Calculated properties

Σ9(221)[11̄0] STGB in CsCl-type NiAl with Mn substituted for Al, boundary loaded with 4.06 solute atoms per nm²; GGA-PBEsol (remark: a lower structure may exist); μ(Mn solute) 3.15 μ_B
aqueous ionization of [VO₂(C₄H₆O₆)(H₂O)₃]⁺ to [VO(C₄H₄O₆)(OH)(H₂O)₂] and H⁺ accompanied by H₂O loss, ligand, in any protonation state: L-tartrate; LC-ωPBE-D3(BJ)/SMD//B3LYP-D4 with no outer waters and a literature proton hydration energy (remark: the same calculation in ωB97M-V/SMD missed its lab check; the method's mean absolute error on like measurements is 4.1 log units); pKa (25 °C) -10.3